compound & symmetry & case & experimental value & method & energy of formation [eV/atom] \\
\hline
Ni1 O5 Sb1 Sc1 & P3c1 & - & - & r2SCAN+U & -2.26 \\
Ba1 Pt1 S3 & Pnma & - & - & r2SCAN & -1.20 \\
rock-salt manganese(II) oxide & Fm-3m & - & formation enthalpy = -92 kcal/mol (manganosite, 298 K) & HSE06 & -1.89 \\
CaMnBeP2 & P3m1 & - & - & r2SCAN & -0.87 \\
Ge1 Sb2 Se6 & P1 & - & - & r2SCAN+rVV10 & -0.22 \\
MgCo8Ru3 & P-3m1 & - & - & PBEsol & 0.21 \\
MnWO4(SeO3) & P-1 & - & - & r2SCAN+U+rVV10 & -1.58 \\
Ca2 Ga1 In1 N2 O1 & Pnma & - & - & r2SCAN & -1.29 \\
PtAgC & P-3m1 & - & - & r2SCAN & 0.29 \\
Ba1 I6 Ru1 & P-1 & - & - & r2SCAN & -0.82 \\
Al2 In1 O6 Ti1 & P-31m & - & - & r2SCAN+U & -2.70 \\
Pb1 Si3 Tl5 & Cmce & - & - & r2SCAN & 0.03 \\
Ge1 Y2 & I4/mmm & - & - & r2SCAN & -0.74 \\
Ca2 F3 P1 Sn1 & P-3m1 & - & - & r2SCAN & -2.88 \\
tetragonal thallium indium diselenide & I4/mcm & - & - & optB86b-vdW & -0.52 \\
RuO3 & P21/c & - & - & r2SCAN+rVV10 & -0.82 \\
I2 O1 Ru1 & Immm & - & - & r2SCAN+rVV10 & -0.48 \\
cubic barium chloride & Fm-3m & - & BaCl2 (Pnma): formation enthalpy = -858.6 kJ/mol & r2SCAN & -2.95 \\
Cu1 Pd3 V4 & C222 & - & - & r2SCAN & -0.11 \\
B1 Mo4 & Cmcm & - & - & r2SCAN & -0.19 \\
Tm4LuOsTe4 & P-1 & - & - & r2SCAN+rVV10 & -1.28 \\
cobalt oxyhydroxide & Pbcn & spin-restricted & - & r2SCAN+rVV10 & -1.28 \\
F2 K3 O24 S3 Sr7 V3 & P3 & - & - & HSE06 & -2.65 \\
Co1 Rh2 & R-3m & - & - & r2SCAN & 0.04 \\